Simulation summary

We ran r2SCAN+rVV10 on the (10-14) surface plane of AuBa2O2I (space group R-3m) and found that its ionization energy is 4.36 eV.
We ran r2SCAN+rVV10 on the (10-14) surface plane of CuSr2O2Br (space group R-3m) and found that its ionization energy is 3.85 eV.